DFT results

Within PBEsol on r²SCAN geometries, the recoil ejection of HfCl2 from the surface of amorphous HfO2 with 6.7 OH per nm², then modified (OH replaced by Cl: 3.3 per nm²) (kick along the outward normal to the group HfCl2 as a whole with ligands that it shared with its neighbours, which has 5 Hf-O and 2 Cl-Hf bonds to the surface and whose Hf lies 3.39 Å below the highest atom, 1.19 nm² cell at 0 K) (remark: not checked against measurements; a learned potential made the glass) is found to have a ΔE for removal of neutral HfCl2 to infinity (all atoms frozen) of 20.20 eV.